First-principles data

Calculations on Th₇Co₃ intermetallic in P6₃mc, no. 186 with r2SCAN yield a density of states at the Fermi energy of 1.11 per eV per atom.
With r2SCAN, we obtain for ordered SrCu₂Ga₁.₅Al₀.₅ in P4̄m2, no. 115 a density of states at the Fermi energy of 0.48 per eV per atom.
With r2SCAN, we obtain for Hf5TiRu4 in P4/mmm a density of states at the Fermi energy of 0.48 per eV per atom.
With r2SCAN, we obtain for Ga4Al2Bi in C2/m a density of states at the Fermi energy of 0.38 per eV per atom.
With r2SCAN, we obtain for Fe₃Co intermetallic in P2/m, no. 10 a density of states at the Fermi energy of 0.33 per eV per atom.
Calculations on Nb₅Ga₂As (niobium gallium arsenide) in I4/mcm, no. 140 with r2SCAN yield a density of states at the Fermi energy of 0.25 per eV per atom.
With r2SCAN, we obtain for FePt₈Ga₂ intermetallic in C2/m, no. 12 a density of states at the Fermi energy of 0.72 per eV per atom.
Calculations on Sc₄PdSnO (scandium palladium tin oxide) in Cmcm, no. 63 with r2SCAN yield a density of states at the Fermi energy of 0.45 per eV per atom.
Calculations on Sr₂MnPt₃Sb₄ (strontium manganese platinum antimonide) in P4̄m2, no. 115 with r2SCAN yield a density of states at the Fermi energy of 0.31 per eV per atom.
With r2SCAN, we obtain for Ir₄PtGa₅ intermetallic in P4/mmm, no. 123 a density of states at the Fermi energy of 0.22 per eV per atom.
With r2SCAN, we obtain for LaFeP₂ (lanthanum iron phosphide) in P4/nmm, no. 129 a density of states at the Fermi energy of 0.45 per eV per atom.
Calculations on Ba₅Mg₄Zn₄ intermetallic in I4/m, no. 87 with r2SCAN yield a density of states at the Fermi energy of 0.77 per eV per atom.
With r2SCAN, we obtain for Mn3Cr3Se8 in R-3m a density of states at the Fermi energy of 0.18 per eV per atom.
Calculations on Sr₃Ag₄Ge₂ (strontium silver germanide) in C2/m, no. 12 with r2SCAN yield a density of states at the Fermi energy of 0.47 per eV per atom.
Calculations on CrNi₂Rh intermetallic in P4/mmm, no. 123 with r2SCAN yield a density of states at the Fermi energy of 1.20 per eV per atom.
Calculations on La3Zn8 in Immm with r2SCAN yield a density of states at the Fermi energy of 0.76 per eV per atom.
With r2SCAN, we obtain for BaMg₂ZnSi (barium magnesium zinc silicide) in I4mm, no. 107 a density of states at the Fermi energy of 0.37 per eV per atom.
Calculations on Co₃Ge₂Si in P1, no. 1 with r2SCAN yield a density of states at the Fermi energy of 0.20 per eV per atom.
With r2SCAN, we obtain for Ti₅WC₅ (titanium tungsten carbide) in C2/m, no. 12 a density of states at the Fermi energy of 0.40 per eV per atom.
Calculations on TiW₂ intermetallic in P3̄m1, no. 164 with r2SCAN yield a density of states at the Fermi energy of 0.77 per eV per atom.
With r2SCAN, we obtain for Sc₃Rh₂Sn intermetallic in P4/mmm, no. 123 a density of states at the Fermi energy of 0.38 per eV per atom.
Calculations on CaTi₃Bi₄ intermetallic in Fmmm, no. 69 with r2SCAN yield a density of states at the Fermi energy of 0.34 per eV per atom.
Calculations on Sc2MgTiN in P4/mmm with r2SCAN yield a density of states at the Fermi energy of 0.58 per eV per atom.
With r2SCAN, we obtain for Ti4FeIr in P4/mmm a density of states at the Fermi energy of 0.70 per eV per atom.